{"compound": "cubic EuO", "space_group": "Fm-3m, #225", "system": "Mössbauer hyperfine parameters of 151Eu", "method": "r2SCAN", "europium isomer shift referenced to EuF3 [mm/s]": -9.5, "signed quadrupole coupling constant (QCC) of Eu [mm/s]": 0.00}
{"compound": "monoclinic AgEuRaS3", "space_group": "C2/m, #12", "system": "Mössbauer hyperfine parameters of 151Eu", "method": "r²SCAN+rVV10", "europium isomer shift referenced to EuF3 [mm/s]": -4.1}
{"compound": "tetragonal Al4Eu2Ge2Rh", "space_group": "I4/mmm, #139", "system": "Mössbauer hyperfine parameters of 151Eu", "method": "r2SCAN", "europium isomer shift referenced to EuF3 [mm/s]": -8.1, "signed quadrupole coupling constant (QCC) of Eu [mm/s]": 4.86, "principal EFG component V_zz at the Eu site [×10²¹ V/m²]": 3.87, "EFG asymmetry parameter η at the Eu site": 0.00}
{"compound": "monoclinic EuLiO12P4", "space_group": "C2/c, #15", "system": "Mössbauer hyperfine parameters of 151Eu", "method": "r2SCAN", "europium isomer shift referenced to EuF3 [mm/s]": 1.4}